First-principles data

PBE+U run on tetragonal TiHfPb2O6 (P4mm) finished: electron effective mass = 0.31 m_e
MACE-MPA-0 (machine-learned potential) run on orthorhombic AlGaBAs3 (C2221) (remark: without LO-TO splitting) finished: highest zone-center phonon = 398 cm-1
GGA-PBE run on orthorhombic Sc2InN3 (Immm) (remark: doubtful: it includes the strain energy of another functional's geometry) finished: formation energy = -1.13 eV/atom
PBE+D4 run on CdZnO2 (P3m1) finished: lowest optical phonon at the zone centre (negative if imaginary) = 62.82 cm⁻¹
PBE+U run on tetragonal NiLiOF (P4/nmm) finished: formation energy = -2.18 eV/atom
PBE+D3(BJ) run on orthorhombic ZnCdSeTe (Pmm2) finished: volume = 25.5 Å³/atom
r2SCAN meta-GGA run on monoclinic NbTaZr2Si4 (P2/m), biaxially strained by +1% in the (100) plane finished: density of states within about 0.2 eV of the Fermi level = 0.559 states/eV per atom, energy relative to the unstrained cell = 1.613 meV/atom, mean in-plane stress, positive in tension = 1.365 GPa
CHGNet 0.3.0 (machine-learned potential) run on monoclinic W2CoMnO8 (P2), uniaxial strain ∥ [001]: -2.25%, transverse dimensions constant finished: energy relative to the unstrained cell = 3.499 meV/atom, uniaxial stress, positive in tension = -4.256 GPa
r2SCAN+rVV10 run on monoclinic Bi2Sn6AuNi (C2), biaxially strained by -2.25% in the (010) plane finished: density of states within about 0.2 eV of the Fermi level = 0.405 states/eV per atom
PBE+D3(BJ) run on monoclinic MgSnO2 (P21/m) finished: mean distance from the Mg site to its 4 nearest neighbours = 2.010 Å
GGA-PBEsol run on InGe (I-4m2) finished: density of states within about 0.2 eV of the Fermi level = 0.491 states/eV per atom, mean Fermi velocity = 10.52 10⁵ m/s
DFT-LDA run on tetragonal CdGeBi2 (P-4m2) (remark: doubtful) finished: mean Fermi velocity = 6.153 10⁵ m/s
PBEsol+D3(BJ) run on cotunnite-type CaH2 (Pnma) finished: electron effective mass = 0.71 m_e
optB88-vdW run on orthorhombic AlGaInAs3 (Imm2) finished: hole mass (harmonic mean over directions) = 0.063 m_e
GGA-PBE run on trigonal SnCu2Ag (P3m1) finished: formation energy = 0.09 eV/atom
GGA-PBE run on La2YLuO6 (Pm), +1.6% biaxial strain in the (100) plane (remark: doubtful) finished: hole mass (harmonic mean over directions) = 3.735 m_e
HSE06 hybrid DFT run on GeTaVS6, ultrathin sheet finished: calculated band gap = 0.42 eV
r2SCAN+rVV10 run on orthorhombic Nb2O5 (Pmmn), +2.25% equibiaxial strain in (010), other strain components zero finished: calculated band gap = 2.78 eV [experiment: unstrained Nb2O5 (phase not stated): band gap 3.4 eV (approximate)]
GGA-PBEsol run on 211 MAX phase AlV2C, biaxially strained by +1% in the (0001) plane finished: volume = 11.9 Å³/atom
GGA-PBE run on rhombohedral Sn2ZnHgO6 (R3), biaxially strained by +1.2% in the (0001) plane finished: electron effective mass = 0.12 m_e
PBEsol+U run on tetragonal InMn2NaTe4 (I-42m) finished: largest spin moment on one atom = 4.483 μB
GGA-PBEsol run on 18H-SiC (P3m1) finished: lattice constant a = 3.080 Å, lattice constant c = 45.36 Å, density = 3.216 g/cm³, mean distance to the nearest neighbour = 1.886 Å, shortest distance from Si to its first shell of neighbours = 1.885 Å, longest distance from Si to its first shell of neighbours = 1.895 Å [experiment: a = 3.073, c = 47.75 Å (α, 19-layer); SiC (α (mainly 6H), P63mc): density 3216 kg/m³ (ceramic, hot-pressed, Al-based sintering aid)]
GGA-PBE run on HfSe2, ultrathin sheet, in-plane strain: +1%, biaxial finished: calculated band gap = 0.92 eV
GGA-PBE run on monoclinic NbYLi4N4 (P2/m) finished: hole mass (harmonic mean over directions) = 0.499 m_e
GGA-PBE run on cubic Sc2O3 (Ia-3), +3.38% shear strain between [001] and [110] finished: electron effective mass = 1.15 m_e
PET-MAD-S 1.6 (machine-learned potential) run on trigonal Al4PAsSb2 (P3m1) finished: lowest optical phonon at the zone centre (negative if imaginary) = 47.21 cm⁻¹
GGA-PBE run on orthorhombic Al2LaCsGe2 (Pmm2), biaxially strained by +1.2% in the (001) plane finished: lattice constant a = 4.406 Å, lattice constant b = 5.080 Å, lattice constant c = 7.632 Å, density = 4.579 g/cm³, mean distance to the nearest neighbour = 2.830 Å, shortest distance from Al to its first shell of neighbours = 2.440 Å
PBE+D2 run on In2Te3, ultrathin sheet, in-plane strain: +2%, biaxial finished: work function = 5.42 eV
DFT-LDA run on rhombohedral Co3Fe3S8 (R-3m), +3% equibiaxial strain in (0001), other strain components zero finished: calculated band gap = 0.00 eV
GGA-PBEsol run on PdNiGe2 (Pmc21) finished: volume = 14.4 Å³/atom
GGA-PBEsol run on orthorhombic Fe2Mn (Fmmm), biaxially strained by -4.5% in the (001) plane finished: magnetic moment = 1.53 μB/atom
r2SCAN meta-GGA run on Pb2SeTe (Pm), +1.5% biaxial strain in the (010) plane (remark: doubtful) finished: energy relative to the unstrained cell = 2.686 meV/atom